First-principles data

| Crystal | System | Theory | Remark | lg(k_upper / s⁻¹) at 300 °C, 100 Pa of N2 |
|---|---|---|---|---|
| gas-phase reaction AlBrI2 → AlI2 + Br | - | a collision-limit estimate on ωB97M-V//PBE0-D3(BJ) with Lindemann falloff | not checked against measurements | -22.2 |
| gas-phase reaction AlI → Al + I | - | a collision-limit estimate on ωB97M(2)//PBE0-D3(BJ) with Lindemann falloff | not checked against measurements | -25.8 |
| gas-phase reaction Ni(CH2CHCH2)Cp → Ni(CH2CHCH2) + Cp | - | a collision-limit estimate on ωB97M-V//PBE0-D3(BJ) with Lindemann falloff | not checked against measurements; unsure, as CCSD(T) disagrees | -13.0 |
| the gas-phase reaction Al(N(CH3)2)2(MeCp) → Al(N(CH3)2)(MeCp) + N(CH3)2 | - | a collision-limit estimate on PBE0-D3(BJ) with Lindemann falloff | not checked against measurements | -10.0 |
| gas-phase reaction Al(C2H5)2Cp → Al(C2H5)(CH2)Cp + CH3 | - | a collision-limit estimate on ωB97M-V//PBE0-D3(BJ) with Lindemann falloff | not checked against measurements | -12.5 |
| gas-phase reaction CH3NCNCH3 → CH3NC + CH3N | - | a collision-limit estimate on ωB97M(2)//PBE0-D3(BJ) with Lindemann falloff | not checked against measurements; the products need a change of spin | -11.7 |
| gas-phase reaction AlH2(iPr-amd) → AlH(iPr-amd) + H | iPr-amd: N,N'-diisopropylacetamidinate | a collision-limit estimate on ωB97M(2)//PBE0-D3(BJ) with Lindemann falloff | not checked against measurements | -16.9 |
| gas-phase reaction WOF → WF + O | - | a collision-limit estimate on PBE0-D3(BJ) with Lindemann falloff | not checked against measurements | -55.5 |
| gas-phase reaction Al(CH3CH(CH2)CH3)2(EtCp) → Al(CH3CH(CH2)CH3)(EtCp)(CH3) + CH3CHCH2 | - | transition-state theory on PBE0-D3(BJ) with Lindemann falloff | the same calculation in ωB97M-V missed its lab check on main-group rates; a bond opens before this saddle, over an unknown barrier | -3.2 |
| gas-phase reaction Zr(N(CH3)2)3Cp → Zr(N(CH3)2)2Cp + N(CH3)2 | - | a collision-limit estimate on ωB97M(2)//PBE0-D3(BJ) with Lindemann falloff | not checked against measurements | -12.1 |
| gas-phase reaction Hf(CH3O)(MeCp)2(CH3) → Hf(MeCp)2(CH3) + CH3O | - | a collision-limit estimate on r2SCAN-D4//PBE0-D3(BJ) with Lindemann falloff | not checked against measurements | -19.3 |
| gas-phase reaction cyclo[C(CH2CH3)(SiH3)CHCHCHCH] → EtCp + SiH3 | - | a collision-limit estimate on r2SCAN-D4//PBE0-D3(BJ) with Lindemann falloff | not checked against measurements | -3.6 |
| gas-phase reaction N(CH3)3 → CH3N(CH2)CH3 + H | - | a collision-limit estimate on ωB97M(2)//PBE0-D3(BJ) with Lindemann falloff | not checked against measurements | -17.6 |
| the gas-phase reaction IrH(CO)4 → Ir(CO)4 + H | - | a collision-limit estimate on ωB97M(2)//PBE0-D3(BJ) with Lindemann falloff | not checked against measurements | -12.4 |
| gas-phase reaction Al(MeCp)I2 → Al(MeCp)I + I | - | a collision-limit estimate on ωB97M(2)//PBE0-D3(BJ) with Lindemann falloff | not checked against measurements | -12.0 |
| gas-phase reaction SiCl3OCH(CH3)2 → SiCl3OCHCH3 + CH3 | - | a collision-limit estimate on ωB97M(2)//PBE0-D3(BJ) with Lindemann falloff | not checked against measurements | -14.8 |
| gas-phase reaction Al(CH2CHCH2)(CH3)2 → Al(CH2CHCH2)(CH3) + CH3 | - | a collision-limit estimate on CCSD(T)//PBE0-D3(BJ) with Lindemann falloff | not checked against measurements | -12.4 |
| gas-phase reaction TaCp(CO)4 → Ta(CO)4 + Cp | - | a collision-limit estimate on ωB97M-V//PBE0-D3(BJ) with Lindemann falloff | not checked against measurements | -27.3 |
| gas-phase reaction AlH2I → AlHI + H | - | a collision-limit estimate on CCSD(T)//PBE0-D3(BJ) with Lindemann falloff | not checked against measurements | -19.2 |
| gas-phase reaction Al(CH3)2Cl → Al(CH3)Cl + CH3 | - | a collision-limit estimate on PBE0-D3(BJ) with Lindemann falloff | not checked against measurements | -12.6 |
| gas-phase reaction CH3N(CH3)CH2CHCH2 → N(CH3)2 + CH2CHCH2 | - | a collision-limit estimate on ωB97M-V//PBE0-D3(BJ) with Lindemann falloff | not checked against measurements | -4.7 |
| gas-phase reaction Zn(C2H5)Cl → Zn(C2H5) + Cl | - | a collision-limit estimate on r2SCAN-D4//PBE0-D3(BJ) with Lindemann falloff | not checked against measurements | -24.0 |
| gas-phase reaction Ru(CO)5 → Ru(CO)4 + CO | - | a collision-limit estimate on PBE0-D3(BJ) with Lindemann falloff | not checked against measurements | 4.4 |
| gas-phase reaction Al(CH3)I2 → Al(CH3)I + I | - | a collision-limit estimate on CCSD(T)//PBE0-D3(BJ) with Lindemann falloff | not checked against measurements | -14.3 |
| gas-phase reaction Ru(tmm)(CO)3 → Ru(CO)3 + tmm | tmm: trimethylenemethane | a collision-limit estimate on r2SCAN-D4//PBE0-D3(BJ) with Lindemann falloff | not checked against measurements; a species has a lower, rearranged form; the products need a change of spin | -15.5 |
| the gas-phase reaction MoO2I2 → MoOI2 + O | - | a collision-limit estimate on ωB97M(2)//PBE0-D3(BJ) with Lindemann falloff | not checked against measurements | -37.5 |
| gas-phase reaction Al(CH3)2I → Al(CH3)I + CH3 | - | a collision-limit estimate on PBE0-D3(BJ) with Lindemann falloff | not checked against measurements | -11.6 |
| gas-phase reaction CH2NCCH → CHCNCH + H | - | a collision-limit estimate on PBE0-D3(BJ) with Lindemann falloff | not checked against measurements | -19.8 |
| gas-phase reaction CH3CH2CCH → CH3CHCCH + H | - | a collision-limit estimate on r2SCAN-D4//PBE0-D3(BJ) with Lindemann falloff | not checked against measurements | -13.3 |
| gas-phase reaction Zn(C2H5)F → ZnF + C2H5 | - | a collision-limit estimate on ωB97M(2)//PBE0-D3(BJ) with Lindemann falloff | not checked against measurements | -9.1 |
| gas-phase reaction CuF → Cu + F | - | a collision-limit estimate on ωB97M-V//PBE0-D3(BJ) with Lindemann falloff | not checked against measurements | -30.6 |
| the gas-phase reaction CH3NC(CH3)NCH2 → CH3CNCH3 + CH2N | - | a collision-limit estimate on r2SCAN-D4//PBE0-D3(BJ) with Lindemann falloff | not checked against measurements | -7.0 |